Calculated properties

1. reaction Ru(dmpd)2* → Ru(CH3C(CH)CHC(CH2)CH3)(dmpd)* + H* on Ru(10-15) precovered with 11.8 H per nm², 1.69 nm² cell, dmpd: 2,4-dimethylpentadienyl: harmonic transition-state theory on rev-vdW-DF2 (remark: this method missed its lab check on clean surfaces' barriers; may be too fast, as any rise to the separated fragments isn't counted) log10(sr) at 300 °C, with sr the reactive sticking coefficient without blocking by the layer 0.0
2. the reaction Si2H6* → SiH3SiH2* + H* on Rh(211) precovered with 5.6 Cl per nm², 1.07 nm² cell: harmonic transition-state theory on rev-vdW-DF2 (remark: this method missed its lab check on clean surfaces' barriers; the saddle has no imaginary mode on a rigid slab; the saddle is mainly another motion than the bond's breaking) log10(sr) at 300 °C, with sr the reactive sticking coefficient without blocking by the layer -1.7
3. H2O* dissociation to OH* + H* on N(CH3)2/Mo(110) with 4.5 N(CH3)2 species/nm², surface cell area 1.12 nm²: harmonic transition-state theory on RPBE//rev-vdW-DF2 (remark: the layer rearranges into a higher form than its reference, and a lower one may exist; any barrier to entering the layer is left out) log10(sr) at 300 °C, with sr the reactive sticking coefficient without blocking by the layer -8.7
4. reaction Co(tmeda)Cl2* → Co(tmeda)Cl* + Cl* on Co(0001), tmeda: tetramethylethylenediamine: harmonic transition-state theory on rev-vdW-DF2 (remark: this method missed its lab check on barriers; the path may not begin at the reactant's pose; it probably has a faster way to split; no saddle was found on the path; further bonds break past the saddle) log₁₀ of the surface reaction probability per collision from the gas phase at 300 °C 0.0
5. SiH3N(CH3)2* → N(CH3)2* + SiH3* on C54-TiSi2(111) (Si-terminated) with 5.9 I/nm² preadsorbed, surface cell area 1.36 nm²: harmonic transition-state theory on optB88-vdW//rev-vdW-DF2 (remark: the same calculation in rev-vdW-DF2 missed its lab check on clean surfaces' barriers; the layer has a lower arrangement that the search missed; the surface itself rearranges; any barrier to entering the layer is left out; may be too fast, as any rise to the separated fragments isn't counted) log10(sr) at 300 °C, with sr the reactive sticking coefficient without blocking by the layer -8.6
6. elementary step SiH2Cl2* → SiH2Cl* + Cl* on TaSi2(10-12) (Si termination) with CH3O pre-adsorbed at 7.9 per nm², surface cell area 1.53 nm²: harmonic transition-state theory on rev-vdW-DF2 (remark: this method missed its lab check on clean surfaces' barriers; the layer has a lower arrangement that the search missed; the saddle has no imaginary mode on a rigid slab; the surface itself rearranges; counts from the reactant's rearranged layer; the top may be too high, as its layer is in a higher form than the reactant's; the search may have missed a lower arrangement of the layer; may include a further rebuilding of the surface; a lower path, on which other bonds change too, may exist; the barrier may be too low, as DFT didn't follow the whole path) log10(sr) at 300 °C, with sr the reactive sticking coefficient without blocking by the layer -11.0
7. CoH(PF3)4* → CoH(PF3)3* + PF3* on CH3-precovered (5.1 nm⁻²) Co/Si-terminated CoSi(100), surface cell area 1.56 nm²: harmonic transition-state theory on optB88-vdW//rev-vdW-DF2 (remark: the same calculation in rev-vdW-DF2 missed its lab check on clean surfaces' barriers; only an estimate, as no saddle converged; may be too fast, as any rise to the separated fragments isn't counted) log10(sr) at 300 °C, with sr the reactive sticking coefficient without blocking by the layer -9.6
8. step BH3* → BH2* + H* on hfac-precovered Ir(111) (1.9 hfac/nm²), 1.61 nm² cell, hfac: hexafluoroacetylacetonate: harmonic transition-state theory on optB88-vdW//rev-vdW-DF2 (remark: the same calculation in rev-vdW-DF2 missed its lab check on clean surfaces' barriers; any barrier to entering the layer is left out; no saddle was found on the path) log10(sr) at 300 °C, with sr the reactive sticking coefficient without blocking by the layer 0.0
9. Si3H8* → SiH3SiH2SiH2* + H* on Cl-precovered, Si-terminated NbSi2(10-12) (9.1 Cl/nm²), surface cell area 1.53 nm²: harmonic transition-state theory on optB88-vdW//rev-vdW-DF2 (remark: the same calculation in rev-vdW-DF2 missed its lab check on clean surfaces' barriers; the layer has a lower arrangement that the search missed; the surface itself rearranges; the layer rearranges into a higher form than its reference, and a lower one may exist; the search may have missed a lower arrangement of the layer; may include a further rebuilding of the surface; the barrier may be far too high, as the top wasn't joined to the reactant; getting through the layer probably has a higher barrier; no saddle, as the path falls straight to the products; further bonds break past the saddle) log10(sr) at 300 °C, with sr the reactive sticking coefficient without blocking by the layer -9.7
10. the reaction Co(acac)2* → Co(acac)* + acac* on Si-terminated CoSi2(111) precovered with 6.1 Co per nm², 1.49 nm² cell, acac: acetylacetonate: harmonic transition-state theory on r2SCAN+rVV10//rev-vdW-DF2 (remark: the same calculation in rev-vdW-DF2 missed its lab check on clean surfaces' barriers; the barrier may be too high, as the path starts above the reactants' lowest state; may include the slab's own magnetism; may be too fast, as any rise to the separated fragments isn't counted; may be bound too weakly, as this method favours another spin) log₁₀ of the surface reaction probability per collision from the gas phase at 300 °C 0.0
11. the reaction SiH2Cl2* → SiHCl2* + H* on Ru/Si-terminated CsCl-type RuSi(110) precovered with 7.2 Cl per nm², 0.97 nm² cell: harmonic transition-state theory on RPBE//rev-vdW-DF2 (remark: the surface itself rearranges) log10(sr) at 300 °C, with sr the reactive sticking coefficient without blocking by the layer -15.1
12. reaction Ni(EtCp)2* → Ni(cyclo[C(CHCH3)CHCHCHCH])(EtCp)* + H* on Ni/Si-terminated NiSi(111) precovered with 2.6 H per nm², surface cell area 1.54 nm²: harmonic transition-state theory on optB88-vdW//rev-vdW-DF2 (remark: the same calculation in rev-vdW-DF2 missed its lab check on clean surfaces' barriers; any barrier to entering the layer is left out; may be too fast, as any rise to the separated fragments isn't counted) log10(sr) at 300 °C, with sr the reactive sticking coefficient without blocking by the layer 0.0
13. the reaction W(CH3)6* → W(CH2)(CH3)5* + H* on Si-terminated tetragonal WSi2(112) precovered with 7.2 H per nm², 1.24 nm² cell: harmonic transition-state theory on RPBE//rev-vdW-DF2 (remark: any barrier to entering the layer is left out; only an estimate, as no saddle converged; may be too fast, as any rise to the separated fragments isn't counted) log10(sr) at 300 °C, with sr the reactive sticking coefficient without blocking by the layer -18.4
14. Al(CH3)2Cl* → Al(CH3)2* + Cl* on Al/Sc-terminated Al3Sc(111) with 4.3 preadsorbed N(CH3)2 per nm², surface cell area 1.16 nm²: harmonic transition-state theory on rev-vdW-DF2 (remark: this method missed its lab check on clean surfaces' barriers; the barrier may be far too high, as the path may not begin at the reactant's lowest pose; the surface itself rearranges; the layer rearranges into a higher form than its reference, and a lower one may exist; a lower path, on which other bonds change too, may exist; any barrier to entering the layer is left out; may be too fast, as any rise to the separated fragments isn't counted) log10(sr) at 300 °C, with sr the reactive sticking coefficient without blocking by the layer -7.9
15. the reaction MoCl5* → MoCl4* + Cl* on Si-terminated tetragonal MoSi2(112) precovered with 5.6 I per nm², 1.24 nm² cell: harmonic transition-state theory on r2SCAN+rVV10//rev-vdW-DF2 (remark: the same calculation in rev-vdW-DF2 missed its lab check on clean surfaces' barriers; the surface itself rearranges; the layer rearranges into a higher form than its reference, and a lower one may exist; the search may have missed a lower arrangement of the layer; any barrier to entering the layer is left out) log10(sr) at 300 °C, with sr the reactive sticking coefficient without blocking by the layer 0.0